Calculated properties

According to a collision-limit estimate on r2SCAN-D4//PBE0-D3(BJ), the gas-phase reaction TiCp2Me2 → TiCpMe2 + Cp (remark: not checked against measurements) has an upper-limit estimate of log10(k∞ / s⁻¹) at T = 200 °C of -12.4, an upper-limit estimate of log10(k∞ / s⁻¹) at T = 300 °C of -6.4 and an upper-limit estimate of log10(k∞ / s⁻¹) at T = 400 °C of -2.2.
According to a collision-limit estimate on CCSD(T)//PBE0-D3(BJ), the gas-phase reaction GaMe2(NEtMe) → GaMe(NEtMe) + Me (remark: not checked against measurements) has an upper-limit estimate of log10(k∞ / s⁻¹) at T = 200 °C of -17.9, an upper-limit estimate of log10(k∞ / s⁻¹) at T = 300 °C of -11.6 and an upper-limit estimate of log10(k∞ / s⁻¹) at T = 400 °C of -7.2.
According to a collision-limit estimate on ωB97M-V//PBE0-D3(BJ), the gas-phase reaction HfMeCl3 → HfCl3 + Me (remark: not checked against measurements) has an upper-limit estimate of log10(k∞ / s⁻¹) at T = 200 °C of -18.3, an upper-limit estimate of log10(k∞ / s⁻¹) at T = 300 °C of -12.0 and an upper-limit estimate of log10(k∞ / s⁻¹) at T = 400 °C of -7.6.
According to a collision-limit estimate on r2SCAN-D4//PBE0-D3(BJ), the gas-phase reaction Mn(MeCp)(CO)3 → Mn(MeCp)(CO)2 + CO (remark: not checked against measurements; a ground state's spin is unsure) has an upper-limit estimate of log10(k∞ / s⁻¹) at T = 200 °C of -7.3, an upper-limit estimate of log10(k∞ / s⁻¹) at T = 300 °C of -2.7 and an upper-limit estimate of log10(k∞ / s⁻¹) at T = 400 °C of 0.5.
According to a collision-limit estimate on r2SCAN-D4//PBE0-D3(BJ), the gas-phase reaction SiCl2(NH2Me) → SiCl2 + MeNH2 (remark: not checked against measurements) has an upper-limit estimate of log10(k∞ / s⁻¹) at T = 200 °C of 5.6, an upper-limit estimate of log10(k∞ / s⁻¹) at T = 300 °C of 7.7 and an upper-limit estimate of log10(k∞ / s⁻¹) at T = 400 °C of 9.2.
At the a collision-limit estimate on ωB97M-V//PBE0-D3(BJ) level, the gas-phase reaction LaCp2(OEt) → LaCp2 + OEt (remark: not checked against measurements) shows an upper-limit estimate of log10(k∞ / s⁻¹) at T = 200 °C of -34.4, an upper-limit estimate of log10(k∞ / s⁻¹) at T = 300 °C of -25.2 and an upper-limit estimate of log10(k∞ / s⁻¹) at T = 400 °C of -18.7.
According to a collision-limit estimate on PBE0-D3(BJ), the gas-phase reaction SnCl3(NHEt) → SnCl3 + NHEt (remark: not checked against measurements) has an upper-limit estimate of log10(k∞ / s⁻¹) at T = 200 °C of -9.0, an upper-limit estimate of log10(k∞ / s⁻¹) at T = 300 °C of -4.0 and an upper-limit estimate of log10(k∞ / s⁻¹) at T = 400 °C of -0.5.
At the a collision-limit estimate on PBE0-D3(BJ) level, the gas-phase reaction Hf(nPr)Cl3 → HfCl3 + nPr (remark: not checked against measurements) shows an upper-limit estimate of log10(k∞ / s⁻¹) at T = 200 °C of -13.4, an upper-limit estimate of log10(k∞ / s⁻¹) at T = 300 °C of -7.7 and an upper-limit estimate of log10(k∞ / s⁻¹) at T = 400 °C of -3.7.
At the a collision-limit estimate on ωB97M-V//PBE0-D3(BJ) level, the gas-phase reaction SbMe2(NMe2) → SbMe2 + NMe2 (remark: not checked against measurements) shows an upper-limit estimate of log10(k∞ / s⁻¹) at T = 200 °C of -4.9, an upper-limit estimate of log10(k∞ / s⁻¹) at T = 300 °C of -0.7 and an upper-limit estimate of log10(k∞ / s⁻¹) at T = 400 °C of 2.2.
At the a collision-limit estimate on r2SCAN-D4//PBE0-D3(BJ) level, the gas-phase reaction Ti(MeCp)(OH)3 → Ti(MeCp)(OH)2 + OH (remark: not checked against measurements) shows an upper-limit estimate of log10(k∞ / s⁻¹) at T = 200 °C of -27.3, an upper-limit estimate of log10(k∞ / s⁻¹) at T = 300 °C of -19.4 and an upper-limit estimate of log10(k∞ / s⁻¹) at T = 400 °C of -13.9.
According to a collision-limit estimate on r2SCAN-D4//PBE0-D3(BJ), the gas-phase reaction GaMe2(SMe) → GaMe2 + SMe (remark: not checked against measurements) has an upper-limit estimate of log10(k∞ / s⁻¹) at T = 200 °C of -18.9, an upper-limit estimate of log10(k∞ / s⁻¹) at T = 300 °C of -12.3 and an upper-limit estimate of log10(k∞ / s⁻¹) at T = 400 °C of -7.8.
According to a collision-limit estimate on CCSD(T)//PBE0-D3(BJ), the gas-phase reaction TiBr(OMe)3 → Ti(OMe)3 + Br (remark: not checked against measurements) has an upper-limit estimate of log10(k∞ / s⁻¹) at T = 200 °C of -20.6, an upper-limit estimate of log10(k∞ / s⁻¹) at T = 300 °C of -13.7 and an upper-limit estimate of log10(k∞ / s⁻¹) at T = 400 °C of -8.9.
According to a collision-limit estimate on PBE0-D3(BJ), the gas-phase reaction MoCl3(OH)2 → MoCl3(OH) + OH (remark: not checked against measurements) has an upper-limit estimate of log10(k∞ / s⁻¹) at T = 200 °C of -11.1, an upper-limit estimate of log10(k∞ / s⁻¹) at T = 300 °C of -6.0 and an upper-limit estimate of log10(k∞ / s⁻¹) at T = 400 °C of -2.4.
According to a collision-limit estimate on ωB97M(2)//PBE0-D3(BJ), the gas-phase reaction Si(vinyl)Cl3 → SiCl3 + vinyl (remark: not checked against measurements) has an upper-limit estimate of log10(k∞ / s⁻¹) at T = 200 °C of -28.0, an upper-limit estimate of log10(k∞ / s⁻¹) at T = 300 °C of -19.7 and an upper-limit estimate of log10(k∞ / s⁻¹) at T = 400 °C of -14.0.
According to a collision-limit estimate on PBE0-D3(BJ), the gas-phase reaction [ZnHMe]2 → 2 ZnHMe (remark: not checked against measurements) has an upper-limit estimate of log10(k∞ / s⁻¹) at T = 200 °C of 12.0 and an upper-limit estimate of log10(k∞ / s⁻¹) at T = 300 °C of 12.9.
At the a collision-limit estimate on ωB97M-V//PBE0-D3(BJ) level, the gas-phase reaction RuCpI(CO)2 → RuCp(CO)2 + I (remark: not checked against measurements) shows an upper-limit estimate of log10(k∞ / s⁻¹) at T = 200 °C of -8.5, an upper-limit estimate of log10(k∞ / s⁻¹) at T = 300 °C of -4.1 and an upper-limit estimate of log10(k∞ / s⁻¹) at T = 400 °C of -0.9.
At the a collision-limit estimate on ωB97M(2)//PBE0-D3(BJ) level, the gas-phase reaction Si2Cl6 → Si(SiCl3)Cl2 + Cl (remark: not checked against measurements) shows an upper-limit estimate of log10(k∞ / s⁻¹) at T = 200 °C of -31.6, an upper-limit estimate of log10(k∞ / s⁻¹) at T = 300 °C of -22.9 and an upper-limit estimate of log10(k∞ / s⁻¹) at T = 400 °C of -16.8.
At the a collision-limit estimate on PBE0-D3(BJ) level, the gas-phase reaction ZnCl(SMe) → ZnCl + SMe (remark: not checked against measurements) shows an upper-limit estimate of log10(k∞ / s⁻¹) at T = 200 °C of -16.6, an upper-limit estimate of log10(k∞ / s⁻¹) at T = 300 °C of -10.6 and an upper-limit estimate of log10(k∞ / s⁻¹) at T = 400 °C of -6.4.
According to a collision-limit estimate on ωB97M-V//PBE0-D3(BJ), the gas-phase reaction TaCl(OiPr)4 → Ta(OiPr)4 + Cl (remark: not checked against measurements) has an upper-limit estimate of log10(k∞ / s⁻¹) at T = 200 °C of -33.4, an upper-limit estimate of log10(k∞ / s⁻¹) at T = 300 °C of -24.7 and an upper-limit estimate of log10(k∞ / s⁻¹) at T = 400 °C of -18.5.
According to a collision-limit estimate on PBE0-D3(BJ), the gas-phase reaction P(SiMe3)3 → P(SiMe3)2 + SiMe3 (remark: not checked against measurements) has an upper-limit estimate of log10(k∞ / s⁻¹) at T = 200 °C of -14.9, an upper-limit estimate of log10(k∞ / s⁻¹) at T = 300 °C of -8.7 and an upper-limit estimate of log10(k∞ / s⁻¹) at T = 400 °C of -4.4.
According to a collision-limit estimate on CCSD(T)//PBE0-D3(BJ), the gas-phase reaction ZnMe(Me-amd) → ZnMe + Me-amd (Me-amd: N,N'-dimethylacetamidinato) (remark: not checked against measurements; the program warned about an electronic state) has an upper-limit estimate of log10(k∞ / s⁻¹) at T = 200 °C of -25.7, an upper-limit estimate of log10(k∞ / s⁻¹) at T = 300 °C of -18.0 and an upper-limit estimate of log10(k∞ / s⁻¹) at T = 400 °C of -12.6.
At the a collision-limit estimate on r2SCAN-D4//PBE0-D3(BJ) level, the gas-phase reaction GeCl2 → GeCl + Cl (remark: not checked against measurements) shows an upper-limit estimate of log10(k∞ / s⁻¹) at T = 200 °C of -28.3, an upper-limit estimate of log10(k∞ / s⁻¹) at T = 300 °C of -20.6 and an upper-limit estimate of log10(k∞ / s⁻¹) at T = 400 °C of -15.2.
According to a collision-limit estimate on ωB97M-V//PBE0-D3(BJ), the gas-phase reaction BCpCl2 → BCpCl + Cl (remark: not checked against measurements) has an upper-limit estimate of log10(k∞ / s⁻¹) at T = 200 °C of -37.2, an upper-limit estimate of log10(k∞ / s⁻¹) at T = 300 °C of -27.8 and an upper-limit estimate of log10(k∞ / s⁻¹) at T = 400 °C of -21.1.
At the a collision-limit estimate on ωB97M(2)//PBE0-D3(BJ) level, the gas-phase reaction AlMeCl2(py) → AlMeCl2 + pyridine (py: pyridine) (remark: not checked against measurements) shows an upper-limit estimate of log10(k∞ / s⁻¹) at T = 200 °C of 2.3, an upper-limit estimate of log10(k∞ / s⁻¹) at T = 300 °C of 5.1 and an upper-limit estimate of log10(k∞ / s⁻¹) at T = 400 °C of 7.1.